Computed values

Calculations on LaCuNiGe2 (I-4m2, no. 119) with DFT-PBEsol yield a reflectance at 589 nm of 44.56 %, a refractive index at 589 nm of 2.985, an extinction coefficient at 589 nm of 2.379, a refractive index at 193 nm of 1.624 and an extinction coefficient at 193 nm of 2.426.
Calculations on ordered Ge1.5Si1.5C2 (Imm2, no. 44) (+2.25% shear deformation between [010] and [100]) with OFR2 yield a reflectance at 589 nm of 22.56 %, a refractive index at 589 nm of 2.754, an extinction coefficient at 589 nm of 0.364, a refractive index at 193 nm of 2.479 and an extinction coefficient at 193 nm of 2.814.
With DFT (r2SCAN), we obtain for ZnGaNO (Pca21, no. 29) (remark: doubtful) a reflectance at 589 nm of 17.18 % and an extinction coefficient at 589 nm of 0.296.
With WC, we obtain for PtCo3Al4 (P4/mmm, no. 123) a reflectance at 589 nm of 47.17 %, a refractive index at 589 nm of 2.631, an extinction coefficient at 589 nm of 2.595, a refractive index at 193 nm of 2.181 and an extinction coefficient at 193 nm of 2.321.
With TM, we obtain for MgHfYAg (P4mm, no. 99) (in the MgHfZrAg lattice) a reflectance at 589 nm of 62.86 %, a refractive index at 589 nm of 2.809, an extinction coefficient at 589 nm of 3.968, a refractive index at 193 nm of 1.098 and an extinction coefficient at 193 nm of 1.819.
Calculations on Ta2MoS4Se2 (P-6m2, no. 187) with r2SCAN+rVV10 yield a reflectance at 589 nm of 30.46 %, a refractive index at 589 nm of 3.391, an extinction coefficient at 589 nm of 0.475, a refractive index at 193 nm of 1.969 and an extinction coefficient at 193 nm of 1.994.
With DFT (r2SCAN), we obtain for Zr2Co2Li (Immm) (-1% uniaxial strain along [010]) a reflectance at 589 nm of 55.01 %, a refractive index at 589 nm of 3.298, an extinction coefficient at 589 nm of 3.294, a refractive index at 193 nm of 0.859 and an extinction coefficient at 193 nm of 2.263.
With DFT (r2SCAN), we obtain for HfB12 (Fm-3m) a reflectance at 589 nm of 25.50 %, a refractive index at 589 nm of 1.324, an extinction coefficient at 589 nm of 1.307, a refractive index at 193 nm of 2.173 and an extinction coefficient at 193 nm of 1.599.
Calculations on Sr2FeZnO6 (Fm-3m, no. 225) with DFT (r2SCAN) yield a reflectance at 589 nm of 45.95 %, an extinction coefficient at 589 nm of 2.445, a refractive index at 193 nm of 1.303 and an extinction coefficient at 193 nm of 0.290.
With DFT (r2SCAN), we obtain for NbCo3Ge2 (P4/mmm, no. 123) (remark: doubtful) a reflectance at 589 nm of 50.95 %, a refractive index at 589 nm of 3.600, an extinction coefficient at 589 nm of 2.864, a refractive index at 193 nm of 2.169 and an extinction coefficient at 193 nm of 3.083.
Calculations on TiW2Al6 (C222) with DFT (r2SCAN) yield a reflectance at 589 nm of 46.07 %, a refractive index at 589 nm of 2.645, an extinction coefficient at 589 nm of 2.516, a refractive index at 193 nm of 2.058 and an extinction coefficient at 193 nm of 3.133.
With rMS-RPBEl, we obtain for CaFeO2 (P4/mmm, no. 123) a reflectance at 589 nm of 9.385 %, a refractive index at 589 nm of 1.732, an extinction coefficient at 589 nm of 0.426, a refractive index at 193 nm of 1.874 and an extinction coefficient at 193 nm of 0.609.
With DFT (r2SCAN), we obtain for Zr4NiPt3Ge4 (Pm, no. 6) a reflectance at 589 nm of 49.22 %, a refractive index at 589 nm of 3.809, an extinction coefficient at 589 nm of 2.622, a refractive index at 193 nm of 1.982 and an extinction coefficient at 193 nm of 2.173.
Calculations on Ca2Si3O8 (C2/m, no. 12) (under biaxial strain of +1% in the (001) plane) with HSE06+BSE yield a reflectance at 589 nm of 8.650 % and a refractive index at 589 nm of 1.833.
Calculations on AlB2-type NbB2 (P6/mmm) with LAK yield a reflectance at 589 nm of 72.89 %, a refractive index at 589 nm of 1.988, an extinction coefficient at 589 nm of 4.517, a refractive index at 193 nm of 2.448 and an extinction coefficient at 193 nm of 1.915.
With mBEEF, we obtain for LaPtPO (P4/nmm) a reflectance at 589 nm of 19.42 %, a refractive index at 589 nm of 2.567, an extinction coefficient at 589 nm of 0.140, a refractive index at 193 nm of 2.281 and an extinction coefficient at 193 nm of 1.357.